{"compound": "Pb2ZrTiO6", "space_group": "R3m", "system": "interstitial W", "method": "r²SCAN", "remark": "this charge state isn't settled", "distance from the W atom to its nearest neighbour, O (charge +4) [Å]": 1.87, "distance from the W atom to its nearest neighbour, O (charge +3) [Å]": 1.87}
{"compound": "monoclinic zirconia", "system": "W substituting for Zr", "method": "HSE06", "distance from the W atom to its nearest neighbour, O (charge -1) [Å]": 2.04, "displacement of the W atom from the lattice site (charge -1) [Å]": 0.12}